compound & symmetry & system & measured & theory & result \\
\hline
WAsS$_5$ & #15 & - & - & MACE-MPA-0 (machine-learned potential) & lowest optical phonon at the zone centre (negative if imaginary) -113.5 cm⁻¹ \\
Sn$_3$SeTe$_2$ & #164 & +0.5% strain applied along the [0001] axis & - & GGA-PBEsol & lowest optical phonon at the zone centre (negative if imaginary) 28.51 cm⁻¹ \\
In6NP4As & P3m1 & - & - & GGA-PBEsol & lowest optical phonon at the zone centre (negative if imaginary) 29.12 cm⁻¹ \\
TaSr$_6$Se$_8$ & #225 & - & - & SevenNet-0 (machine-learned potential) & lowest optical phonon at the zone centre (negative if imaginary) 44.10 cm⁻¹ \\
SbO$_2$ & #15 & fixed BiO$_2$ cell & unstrained SbO2 (cervantite, Pna21): refractive index 2 (at 589 nm) & GGA-PBEsol & lowest optical phonon at the zone centre (negative if imaginary) 48.90 cm⁻¹; mean electronic relative permittivity 5.796; long-wavelength refractive index (mean over directions) 2.407 \\
Ba2AlBi5 & I4mm & - & - & PET-OMat-S (machine-learned potential) & lowest optical phonon at the zone centre (negative if imaginary) 34.16 cm⁻¹ \\
Cd2Hg2SSe3 & P3m1 & - & - & r2SCAN meta-GGA & lowest optical phonon at the zone centre (negative if imaginary) 19.99 cm⁻¹ \\
K3AsS4 & I-43m & - & - & GGA-PBEsol & lowest optical phonon at the zone centre (negative if imaginary) 64.97 cm⁻¹; mean electronic relative permittivity 3.975; long-wavelength refractive index (mean over directions) 1.994; birefringence (extraordinary less ordinary index) 0.000 \\
LiBSe$_2$ & #122 & - & - & PET-OMat-S (machine-learned potential) & lowest optical phonon at the zone centre (negative if imaginary) 82.89 cm⁻¹ \\
Hg$_2$U & #191 & +3.6% equibiaxial strain in (0001), other strain components zero & - & GGA-PBEsol & lowest optical phonon at the zone centre (negative if imaginary) 46.71 cm⁻¹ \\
In$_2$Au$_4$Ba$_3$ & #12 & - & - & PET-OMAD-S (machine-learned potential) & lowest optical phonon at the zone centre (negative if imaginary) 40.97 cm⁻¹ \\
AlAuBrI$_3$ & #1 & - & - & PET-OMat-S+D3(BJ) (machine-learned potential) & lowest optical phonon at the zone centre (negative if imaginary) 24.33 cm⁻¹ \\